NbReSTe3 [P3m1]
functional: rVV10
E_f: -0.2 eV/atom

ordered Sr0.25Ba0.75Au [P3m1]
functional: DFT (PBEsol)
E_f: -0.6 eV/atom

ordered Pd4Te0.5S0.5 [P-4], +1.5% [110]/[001] shear strain
functional: vdW-DF
N(E) within ~0.2 eV of EF: 0.481 states/eV per atom

Al2CoCu2 [I4/mmm]
functional: MACE-MPA-0 (machine-learned potential)
stiffness matrix element C44: 111.5 GPa
ν_VRH: 0.291
longitudinal wave velocity of the polycrystalline aggregate: 6.188 km/s
transverse sound velocity vt of the polycrystalline aggregate: 3.361 km/s
θD from elastic constants: 485.1 K

Au2CuSn4 [C2/m], (010)-plane biaxial strain: +4.5%
functional: DFT (r2SCAN)
cell volume per atom: 23 Å³ per atom

Li2MgI4 [Cmmm]
functional: PET-MAD-S 1.6+D3(BJ) (machine-learned potential)
E_f: -1.5 eV/atom

Pt2B [Pnnm]
functional: mBEEF
computed VBM–CBM gap: 0.0 eV

Ni2Ag2Cu3Al3 [Cm]
functional: MS0
remark: doubtful: it includes the strain energy of another functional's geometry
E_f: -0.1 eV/atom